First-principles data

clean Cu(111) surface, RuO4 adsorbed on a full inhibitor layer of butyltrihydroxysilane (bound by Si(nBu)(OH)3 → SiC4H11O3* + ½ H2; 5.4 per nm²), less one molecule per cell,, 1.48 nm² cell; transition-state theory on optB88-vdW//r2SCAN+rVV10 (remark: not checked against measurements; it binds more strongly between the inhibitors; the reference layer relaxed to a lower form; with estimated vibrations); Ea(molecular desorption, 250 °C) in the Arrhenius rate law 0.88 eV; log10 of the molecular desorption rate constant in s⁻¹ at 150 °C 4.9; log10 of the molecular desorption rate constant in s⁻¹ at 250 °C 6.9; log10 of the molecular desorption rate constant in s⁻¹ at 350 °C 8.3
amorphous SiO₂ film surface with an areal OH density of 4.1/nm², Mo(CO)6 adsorbed on a full inhibitor layer of (dimethylamino)dimethyl(octyl)silane (bound by SiMe2(nOct)(NMe2) + H* → SiC10H23* + C2H7N; 2.8 per nm²), 1.45 nm² cell; transition-state theory on ωB97M-V//r2SCAN+rVV10 (remark: not checked against measurements; one patch of a glass that a learned potential made; the slab has a lower form; with estimated vibrations); Ea(molecular desorption, 250 °C) in the Arrhenius rate law 0.72 eV; log10 of the molecular desorption rate constant in s⁻¹ at 150 °C 7.8; log10 of the molecular desorption rate constant in s⁻¹ at 250 °C 9.5; log10 of the molecular desorption rate constant in s⁻¹ at 350 °C 10.6
clean Ru(0001) surface, tricarbonyl(trimethylenemethane)ruthenium adsorbed on a full inhibitor layer of benzoic acid (bound by PhCOOH → C7H5O2* + ½ H2; 1.9 per nm²), less one molecule per cell,, 1.57 nm² cell; transition-state theory on r2SCAN+rVV10 (remark: not checked against measurements; with estimated vibrations); Ea(molecular desorption, 250 °C) in the Arrhenius rate law 4.03 eV; base-10 logarithm of the Arrhenius A factor for non-dissociative desorption in s⁻¹ at 250 °C 18.2; log10 of the molecular desorption rate constant in s⁻¹ at 150 °C -29.8; log10 of the molecular desorption rate constant in s⁻¹ at 250 °C -20.6; log10 of the molecular desorption rate constant in s⁻¹ at 350 °C -14.4
bare TiN(100) surface, bis(ethylcyclopentadienyl)ruthenium adsorbed on a full inhibitor layer of methanesulfonic acid (bound by MeSO3H → CH3SO3* + ½ H2; 5.6 per nm²), less one molecule per cell,, 1.78 nm² cell; transition-state theory on rev-vdW-DF2//r2SCAN+rVV10 (remark: not checked against measurements; with estimated vibrations); Ea(molecular desorption, 250 °C) in the Arrhenius rate law 0.61 eV; log10 of the molecular desorption rate constant in s⁻¹ at 150 °C 11.0; log10 of the molecular desorption rate constant in s⁻¹ at 250 °C 12.4
amorphous HfO₂ film surface with an areal OH density of 6.7/nm², HfCl4 adsorbed on a full inhibitor layer of 1-hexyne (bound by BuCCH + OH* → C6H9* + H2O; 5.0 per nm²), less one molecule per cell,, 1.19 nm² cell; transition-state theory on ωB97M-V//r2SCAN+rVV10 (remark: not checked against measurements; it binds more strongly between the inhibitors; one patch of a glass that a learned potential made; rates may be too high at low temperature; with estimated vibrations); Ea(molecular desorption, 250 °C) in the Arrhenius rate law 0.58 eV; log10 of the molecular desorption rate constant in s⁻¹ at 150 °C 9.6; log10 of the molecular desorption rate constant in s⁻¹ at 250 °C 10.9; log10 of the molecular desorption rate constant in s⁻¹ at 350 °C 11.8
monoclinic ZrO₂(-111), hydroxylated (4.5 bridging OH per nm²), (benzene)(1,3-cyclohexadiene)ruthenium adsorbed, 1.33 nm² cell; transition-state theory on optB88-vdW//r2SCAN+rVV10 (remark: not checked against measurements); Ea(molecular desorption, 250 °C) in the Arrhenius rate law 0.91 eV; log10 of the molecular desorption rate constant in s⁻¹ at 150 °C 7.3; log10 of the molecular desorption rate constant in s⁻¹ at 250 °C 9.4; log10 of the molecular desorption rate constant in s⁻¹ at 350 °C 10.8; log10 of the molecular desorption rate constant in s⁻¹ at 450 °C 11.7
clean W(110) surface, MoCl5 adsorbed on a full inhibitor layer of benzoic acid (bound by PhCOOH → C7H5O2* + ½ H2; 2.0 per nm²), 1.48 nm² cell; transition-state theory on r2SCAN+rVV10 (remark: not checked against measurements; the inhibitors move aside, over an unknown barrier; with estimated vibrations); Ea(molecular desorption, 400 °C) in the Arrhenius rate law 1.78 eV; base-10 logarithm of the Arrhenius A factor for non-dissociative desorption in s⁻¹ at 400 °C 17.7; log10 of the molecular desorption rate constant in s⁻¹ at 250 °C 0.5; log10 of the molecular desorption rate constant in s⁻¹ at 400 °C 4.4; log10 of the molecular desorption rate constant in s⁻¹ at 550 °C 6.8
bare Ta(110), bis(ethylcyclopentadienyl)ruthenium adsorbed on a full inhibitor layer of aniline (bound by aniline → C6H6N* + ½ H2; 2.4 per nm²), less one molecule per cell,, 1.23 nm² cell; transition-state theory on r2SCAN+rVV10 (remark: not checked against measurements; with estimated vibrations); Ea(molecular desorption, 250 °C) in the Arrhenius rate law 2.67 eV; base-10 logarithm of the Arrhenius A factor for non-dissociative desorption in s⁻¹ at 250 °C 18.0; log10 of the molecular desorption rate constant in s⁻¹ at 150 °C -13.9; log10 of the molecular desorption rate constant in s⁻¹ at 250 °C -7.8; log10 of the molecular desorption rate constant in s⁻¹ at 350 °C -3.7
β-Si3N4(0001) with 6.0 Si-H and 6.0 NH per nm², bis(ethylcyclopentadienyl)ruthenium adsorbed, 1.50 nm² cell; transition-state theory on optB88-vdW//r2SCAN+rVV10 (remark: not checked against measurements); Ea(molecular desorption, 250 °C) in the Arrhenius rate law 0.82 eV; log10 of the molecular desorption rate constant in s⁻¹ at 150 °C 7.5; log10 of the molecular desorption rate constant in s⁻¹ at 250 °C 9.4; log10 of the molecular desorption rate constant in s⁻¹ at 350 °C 10.7; log10 of the molecular desorption rate constant in s⁻¹ at 450 °C 11.6
model native oxide of Mo: a-MoO₃, 4.1 OH nm⁻², tetrakis(dimethylamido)hafnium adsorbed on a full inhibitor layer of 3-hexyne (bound by hexyne + H* → C6H11*; 2.7 per nm²), less one molecule per cell,, 1.46 nm² cell; transition-state theory on optB88-vdW//r2SCAN+rVV10 (remark: not checked against measurements; one patch of a glass that a learned potential made; with estimated vibrations); Ea(molecular desorption, 250 °C) in the Arrhenius rate law 1.30 eV; log10 of the molecular desorption rate constant in s⁻¹ at 150 °C 3.6; log10 of the molecular desorption rate constant in s⁻¹ at 250 °C 6.6; log10 of the molecular desorption rate constant in s⁻¹ at 350 °C 8.6
bare Mo(110), MoCl5 adsorbed on a full inhibitor layer of (dimethylamino)dimethyl(octyl)silane (bound by SiMe2(nOct)(NMe2) → SiC12H28N* + ½ H2; 2.6 per nm²), 1.54 nm² cell; transition-state theory on optB88-vdW//r2SCAN+rVV10 (remark: not checked against measurements; each molecule is taken to wait as the bound ion; the adsorbed precursor is ionized, so this holds only at about one per cell; with estimated vibrations); Ea(molecular desorption, 400 °C) in the Arrhenius rate law 2.20 eV; log10 of the molecular desorption rate constant in s⁻¹ at 250 °C -4.3; log10 of the molecular desorption rate constant in s⁻¹ at 400 °C 0.4; log10 of the molecular desorption rate constant in s⁻¹ at 550 °C 3.4
OH-covered wurtzite CoO(0001) (5.7 bridging OH/nm²) as a model for the native oxide on Co, HfCl4 adsorbed on a full inhibitor layer of 3-hexyne (bound by hexyne + H* → C6H11*; 2.8 per nm²), less one molecule per cell,, 1.40 nm² cell; transition-state theory on rev-vdW-DF2//r2SCAN+rVV10 (remark: not checked against measurements; this method nearly closes the oxide's gap; with estimated vibrations); Ea(molecular desorption, 250 °C) in the Arrhenius rate law 2.54 eV; log10 of the molecular desorption rate constant in s⁻¹ at 150 °C -12.4; log10 of the molecular desorption rate constant in s⁻¹ at 250 °C -6.6; log10 of the molecular desorption rate constant in s⁻¹ at 350 °C -2.6